Task: estimate the r²SCAN on r²SCAN+rVV10 geometries result for an N atom (bonded to 2 C and Ta) of intact adsorbed Ta(NtBu)(NEt2)3 on bare, unpassivated (001) surface of the C54 polymorph of TiSi2 (adsorbed at an areal density of 0.64/nm²) (remark: the thin slab distorts; the surface is metastable, as it has a lower form; partly dissociated, with a bond stretched by over 18%; at best metastable, as a reacted form is lower; a bond of the surface opens; a charge-transfer final state, so the main line may lie higher).
Answer: N Bader charge (core-hole state, incl. hole charge) -1.16 e and adsorbate Bader electron gain in the core-hole state (overstates charge transfer) 0.75